{"formula": "hexagonal Nb4Co6SiGe", "sg": "P-6m2", "xc": "SG4", "density of electronic states g(E) within roughly 0.4 eV on either side of the Fermi level [states/eV per atom]": 1.160}
{"formula": "tetragonal MnRuIn2Sn2", "sg": "P4212", "xc": "MACE-MPA-0 (machine-learned potential)", "volume [Å³ per atom]": 20.2}
{"formula": "ZrSn3S4Se4", "sg": "Cm", "case": "In substituting for Sn (next to 2 S and 4 Se), 1 in 6", "xc": "r2SCAN meta-GGA", "substitutional energy [eV]": 0.21}
{"formula": "orthorhombic EuCl2 (europium(II) chloride)", "sg": "Pnma", "case": "(010) surface plane, 8.8 Å thick", "xc": "r2SCAN meta-GGA", "magnetization M [μB per atom]": 2.33}